First-principles data

| Compound | Space group | Method | Result |
|---|---|---|---|
| Li2BeF4 (dilithium tetrafluoroberyllate) | I-42d, tetragonal | DFT-HSE06 | calculated bandgap energy 10.39 eV |
| Li2AlNbO5 | P4/nmm, tetragonal | DFT-HSE06 | calculated E_g (direct) 5.60 eV |